{"formula": "Pd7AgP2", "sg": "I4/mmm", "xc": "r2SCAN", "minimum Pd–P interatomic distance [Å]": 2.35, "minimum Pd–Ag interatomic distance [Å]": 2.80}
{"formula": "CsCaGaS3", "sg": "Cmcm", "xc": "r2SCAN+rVV10", "minimum Ga–S interatomic distance [Å]": 2.22, "minimum Ca–S interatomic distance [Å]": 2.81, "minimum Cs–S interatomic distance [Å]": 3.53}
{"formula": "GaSnBrCl2", "sg": "P21/m", "xc": "r2SCAN+rVV10", "minimum Sn–Cl interatomic distance [Å]": 2.65, "minimum Ga–Cl interatomic distance [Å]": 2.66, "minimum Sn–Br interatomic distance [Å]": 2.89}
{"formula": "SrPtCu", "sg": "Imma", "xc": "r2SCAN", "minimum Cu–Cu interatomic distance [Å]": 2.65, "minimum Pt–Cu interatomic distance [Å]": 2.72, "minimum Sr–Cu interatomic distance [Å]": 3.15}
{"formula": "K3NaVBr6", "sg": "R-3m", "xc": "r2SCAN+U+rVV10", "minimum V–Br interatomic distance [Å]": 2.67, "minimum Na–Br interatomic distance [Å]": 2.93, "minimum K–Br interatomic distance [Å]": 3.22}
{"formula": "Sr2BiScO6", "sg": "Fm-3m", "xc": "r2SCAN", "minimum Bi–O interatomic distance [Å]": 2.06, "minimum Sc–O interatomic distance [Å]": 2.06, "minimum Sr–O interatomic distance [Å]": 2.91}
{"formula": "Mg5CuZn4", "sg": "P4/mmm", "xc": "r2SCAN", "minimum Mg–Cu interatomic distance [Å]": 2.72, "minimum Mg–Zn interatomic distance [Å]": 2.80}
{"formula": "Cs2Cu3InF12", "sg": "C2/m", "xc": "r2SCAN", "minimum Cu–F interatomic distance [Å]": 1.90, "minimum In–F interatomic distance [Å]": 2.04, "minimum Cs–F interatomic distance [Å]": 3.03}